Simulation summary

## Al23Y11Ge2N36 (space group P1)
r2SCANh results
computed E_g (with SOC): 2.37 eV
density: 4.20 g/cm³
E_compound − E_competing phases: 118 meV/atom